Calculated properties

Calculations on the dissociation of adsorbed MoO2I into adsorbed MoOI and O on Mo(321) with rev-vdW-DF2 (remark: this method puts whole depositions too far uphill) yield a reaction energy at infinite separation of the adsorbed species of -0.78 eV.
Calculations on on Ir(211), the step Ir(cyclo-CCH2CH2CHCHCH2CH2CH)(a) → Ir(a) + cyclo-CCH2CH2CHCHCH2CH2CH(a) with RPBE//rev-vdW-DF2 (remark: this method puts whole depositions too far uphill) yield a reaction energy at infinite separation of the adsorbed species of 0.52 eV.
With HSE06-D3(BJ)//r2SCAN+rVV10, we obtain for the reaction O-H* + Si3H8 → O-SiH2(SiH3)* + SiH4 on amorphous SiO2 surface with an OH density of 4.1 nm⁻² (1.45 nm² cell) (remark: not checked against measurements; one patch of a glass that a learned potential made; the slab has a lower form) a reaction energy with the products still adsorbed, referenced to the separated reactants of -1.31 eV, a ΔEr for non-interacting reactants going to non-interacting products of -1.13 eV and a gaseous product desorption energy of 0.18 eV.
Calculations on the reaction Cl* + PH2(tBu) → PH(tBu)* + HCl (PH2(tBu) = (tert-butyl)phosphine) on Si(100)-(2×1), with one Cl on each dimer atom (1.18 nm² cell) with r2SCAN+rVV10 (remark: not checked against measurements) yield a reaction energy with the products still adsorbed, referenced to the separated reactants of 0.27 eV, a ΔEr for non-interacting reactants going to non-interacting products of 0.52 eV and a gaseous product desorption energy of 0.25 eV.
Calculations on AlH3F(ads) → AlH3(ads) + F(ads) on Al-terminated γ-TiAl(110) with optB88-vdW//rev-vdW-DF2 (remark: this method puts whole depositions too far uphill; a bond is so stretched that an adsorbate may be little more than its pieces) yield a reaction energy at infinite separation of the adsorbed species of 0.76 eV.
Calculations on the formation of MoI2* and NH2* from Mo(NH2)I2* on the Mo/N-terminated (001) facet of β-phase Mo2N with optB88-vdW//rev-vdW-DF2 (remark: this method puts whole depositions too far uphill; the program warned about an electronic state) yield a reaction energy at infinite separation of the adsorbed species of 0.38 eV.
Calculations on the reaction H* + H* → H2(g) (recombinative desorption) at neighbouring atoms of two dimers in one row (Si-H and Si-H) on Si(001)-(2×1):H with a single P atom directly beneath the reaction site (2.36 nm² cell) with r2SCAN+rVV10 (remark: not checked against measurements) yield an overall reaction energy, products separated of 1.29 eV, an energy of reaction to the adsorbed products (desorption not included) of 1.26 eV and a ΔE_des of the gaseous product of 0.04 eV.
Calculations on TaI2(ads) → TaI(ads) + I(ads) on ε-TaN(10-11) (N termination) with optB88-vdW//rev-vdW-DF2 (remark: this method puts whole depositions too far uphill) yield a reaction energy at infinite separation of the adsorbed species of -0.22 eV.
With optB88-vdW//rev-vdW-DF2, we obtain for TiI4(ad) + Al(N(CH3)2)2(ad) → TiI3(ad) + Al(N(CH3)2)2I(ad) on Al3Ti(110) (Al-terminated) (remark: this method puts whole depositions too far uphill) a reaction energy at infinite separation of the adsorbed species of -0.27 eV.
Calculations on the reaction Ru(acac)3* + H* → Ru(acac)2* + Hacac* on Ru(10-15) (Hacac: acetylacetone (enol), acac: acetylacetonate) with RPBE//rev-vdW-DF2 (remark: this method puts whole depositions too far uphill) yield a reaction energy at infinite separation of the adsorbed species of -1.03 eV.
With r2SCAN+rVV10//rev-vdW-DF2, we obtain for the bond-breaking step that turns adsorbed AlCl2I into adsorbed AlClI plus chlorine adatom on Al/Sc-terminated Al3Sc(111) (remark: this method puts whole depositions too far uphill) a reaction energy at infinite separation of the adsorbed species of 0.02 eV.
With r2SCAN+rVV10//rev-vdW-DF2, we obtain for the reaction SiCl3F(a) → SiCl2F(a) + Cl(a) on RhSi(011) in the MnP structure with Si termination (axes b < a < c) (remark: not checked against measurements) a reaction energy at infinite separation of the adsorbed species of -1.38 eV.
Calculations on the reaction Ir(acac)2* → Ir(acac)* + acac* on Si-terminated IrSi(011) (axes b < a < c) (acac: acetylacetonate) with r2SCAN+rVV10//rev-vdW-DF2 (remark: this method puts whole depositions too far uphill) yield a reaction energy at infinite separation of the adsorbed species of -0.57 eV.
With r2SCAN+rVV10, we obtain for the reaction MoOF4 → MoOF3* + F* (with one of the surface's OH pulled off it and onto the Mo) on amorphous Al2O3 surface with an OH density of 7.2 nm⁻² (1.11 nm² cell) (remark: not checked against measurements; one patch of a glass that a learned potential made; the slab has a lower form) a reaction energy with the products still adsorbed, referenced to the separated reactants of -2.14 eV.
Calculations on *TiNI3 + *H → *TiNI2 + *HI on the mixed N/Ti-terminated TiN(100) surface with r2SCAN+rVV10//rev-vdW-DF2 (remark: this method puts whole depositions too far uphill) yield a reaction energy at infinite separation of the adsorbed species of 1.67 eV.
With rev-vdW-DF2, we obtain for the fragmentation of adsorbed Ta(CH3)Cl4 into TaCl4 and CH3 adspecies on Al-terminated Al3Ta(110) (remark: this method puts whole depositions too far uphill; the program warned about an electronic state) a reaction energy at infinite separation of the adsorbed species of -0.81 eV.